DFT results

At the r²SCAN level, tetragonal ordered MgTe0.2Se0.8 [#119] shows a self-trapped hole (STH) level above Ev of 0.69 eV and a self-trapping energy EST of a hole of 0.17 eV.